## orthorhombic TaNbFe intermetallic (space group Fmmm, No. 69)
HSE06 results
remark: doubtful: the average over energy may be far from the value at the Fermi level itself, and can even change the other way
density of states N(E) averaged over approximately EF ± 0.4 eV: 0.705 states/eV per atom

## tetragonal Au4Ni intermetallic (space group I4/mmm, No. 139)
LDA results
remark: doubtful: the average over energy may be far from the value at the Fermi level itself, and can even change the other way
density of states N(E) averaged over approximately EF ± 0.4 eV: 0.709 states/eV per atom

## Co6NiPt (space group P4/mmm), 2 + 2 superlattice
PBEsol results
density of states N(E) averaged over approximately EF ± 0.4 eV: 1.131 states/eV per atom
spin polarization ratio near the Fermi energy: -62.58 %
maximum atom-resolved spin moment: 1.723 μ_B

## orthorhombic nickel iridium germanide NiIrGe2 (space group Pmc21, No. 26), superlattice period 1 + 1
vdW-DF results
density of states N(E) averaged over approximately EF ± 0.4 eV: 0.334 states/eV per atom

## Ni3C (space group P6322)
r²SCAN results
density of states N(E) averaged over approximately EF ± 0.4 eV: 0.654 states/eV per atom

## Ti2TaNbBi2 (space group P4mm), 1 + 1 superlattice
rev-vdW-DF2 results
remark: doubtful: the average over energy may be far from the value at the Fermi level itself, and can even change the other way
density of states N(E) averaged over approximately EF ± 0.4 eV: 0.733 states/eV per atom

## monoclinic iridium ruthenium oxide IrRuO4 (space group P21, No. 4), superlattice period 2 + 2
PBEsol results
density of states N(E) averaged over approximately EF ± 0.4 eV: 0.543 states/eV per atom

## tetragonal MoWAg2CuAl3 (space group P4mm, No. 99), superlattice period 1 + 1
PBEsol results
remark: doubtful: the average over energy may be far from the value at the Fermi level itself, and can even change the other way
density of states N(E) averaged over approximately EF ± 0.4 eV: 0.609 states/eV per atom

## TiNbAl2 (space group P4/mmm), 2 + 2 superlattice
HSE06 results
density of states N(E) averaged over approximately EF ± 0.4 eV: 0.468 states/eV per atom
E_Hill: 201.1 GPa
elastic stiffness c11: 303.0 GPa
elastic stiffness c12: 40.51 GPa
elastic stiffness c13: 87.67 GPa
elastic stiffness c33: 216.1 GPa

## monoclinic niobium zirconium titanium silicide Nb2ZrTiSi4 (space group Pm, No. 6)
PBEsol results
density of states N(E) averaged over approximately EF ± 0.4 eV: 0.503 states/eV per atom

## tetragonal PdCu4Au2 intermetallic (space group P-4m2, No. 115)
WC results
density of states N(E) averaged over approximately EF ± 0.4 eV: 0.313 states/eV per atom

## orthorhombic palladium nickel platinum silicide Pd2NiPtSi2 (space group Pmm2, No. 25), superlattice period 3 + 3
r²SCAN results
density of states N(E) averaged over approximately EF ± 0.4 eV: 0.200 states/eV per atom

## orthorhombic W4BC (space group Pca21, No. 29), superlattice period 2 + 2
PBEsol results
density of states N(E) averaged over approximately EF ± 0.4 eV: 0.444 states/eV per atom

## Y2AuZn (space group Pmma)
LDA results
density of states N(E) averaged over approximately EF ± 0.4 eV: 0.778 states/eV per atom

## HfNbCSe (space group P-6m2)
r2SCAN+rVV10 results
density of states N(E) averaged over approximately EF ± 0.4 eV: 0.336 states/eV per atom

## tetragonal YSiGe (space group I-4m2, No. 119), superlattice period 1 + 1
PBEsol results
density of states N(E) averaged over approximately EF ± 0.4 eV: 0.366 states/eV per atom

## tetragonal AuAlZn intermetallic (space group P4/nmm, No. 129), superlattice period 3 + 3
LDA results
density of states N(E) averaged over approximately EF ± 0.4 eV: 0.336 states/eV per atom

## monoclinic TaNbSe2S2 (space group Pm, No. 6), superlattice period 2 + 2
r2SCAN+D3(BJ) results
density of states N(E) averaged over approximately EF ± 0.4 eV: 0.482 states/eV per atom

## orthorhombic ordered TaAs0.5P0.5 (space group Imm2, No. 44), superlattice period 1 + 1
SCAN results
density of states N(E) averaged over approximately EF ± 0.4 eV: 0.183 states/eV per atom

## orthorhombic Rh2CoPt3 intermetallic (space group Cmmm, No. 65)
PBEsol results
density of states N(E) averaged over approximately EF ± 0.4 eV: 1.403 states/eV per atom
spin polarization ratio near the Fermi energy: -13.47 %
maximum atom-resolved spin moment: 1.974 μ_B

## tetragonal manganese cobalt nitride MnCoN2 (space group P-4m2, No. 115), superlattice period 1 + 1
r²SCAN results
density of states N(E) averaged over approximately EF ± 0.4 eV: 0.733 states/eV per atom

## cubic MoNi3 intermetallic (space group Pm-3m, No. 221)
PBEsol results
density of states N(E) averaged over approximately EF ± 0.4 eV: 1.416 states/eV per atom
spin polarization ratio near the Fermi energy: 24.73 %
isotropic shear modulus μ (Hill approximation): 83.35 GPa
E_Hill: 224.7 GPa
elastic stiffness c11: 322.4 GPa
elastic stiffness c12: 208.1 GPa

## tetragonal cobalt silicide Co4Si (space group I4/m, No. 87)
PBEsol results
density of states N(E) averaged over approximately EF ± 0.4 eV: 1.316 states/eV per atom
spin polarization ratio near the Fermi energy: -31.47 %
maximum atom-resolved spin moment: 1.040 μ_B

## orthorhombic K2Ga2O2TeS (space group Pmm2, No. 25), superlattice period 2 + 2
LAK results
remark: doubtful: the k-mesh, or the interpolation on it, may be too coarse
density of states N(E) averaged over approximately EF ± 0.4 eV: 0.146 states/eV per atom

## hexagonal scandium selenide ScSe (space group P63/mmc, No. 194)
LDA results
density of states N(E) averaged over approximately EF ± 0.4 eV: 0.533 states/eV per atom

## AgCuAuBr4 (space group I-4)
r²SCAN results
density of states N(E) averaged over approximately EF ± 0.4 eV: 0.832 states/eV per atom

## orthorhombic zirconium nickel germanide ZrNiGe (space group Pnma, No. 62)
r²SCAN results
density of states N(E) averaged over approximately EF ± 0.4 eV: 0.430 states/eV per atom

## orthorhombic TaMoIrRh intermetallic (space group Pmmm, No. 47)
r2SCAN+rVV10 results
density of states N(E) averaged over approximately EF ± 0.4 eV: 0.717 states/eV per atom

## FeRhPt (space group I4mm)
PBEsol+SOC results
remark: not the ground state
density of states N(E) averaged over approximately EF ± 0.4 eV: 1.243 states/eV per atom
maximum atom-resolved spin moment: 2.590 μ_B
maximum absolute site-resolved orbital moment m_orb: 0.063 μ_B

## Ag2SnAsSe4 (space group P1)
r²SCAN results
density of states N(E) averaged over approximately EF ± 0.4 eV: 0.376 states/eV per atom

## tetragonal WFePt2 intermetallic (space group P4/mmm, No. 123)
PBEsol results
density of states N(E) averaged over approximately EF ± 0.4 eV: 0.688 states/eV per atom
spin polarization ratio near the Fermi energy: -31.77 %
maximum atom-resolved spin moment: 2.914 μ_B
mL (most magnetic element): 0.070 μ_B
isotropic shear modulus μ (Hill approximation): 141.2 GPa
E_Hill: 360.1 GPa

## V3Mo3Sn2 (space group R32), 1 + 1 superlattice
HLE17 results
density of states N(E) averaged over approximately EF ± 0.4 eV: 0.747 states/eV per atom